Calculated properties

Q: What does PBEsol give for a (001)-oriented surface of K2NiF4-type CoK2F4 (13.0 Å film)?
A: The magnetic moment is 0.43 Bohr magnetons per atom.

Q: What does PBEsol give for a (010)-oriented surface of CrTi2HfC4 (C2/m, #12) (7.7 Å film)?
A: The magnetic moment is 0.00 Bohr magnetons per atom.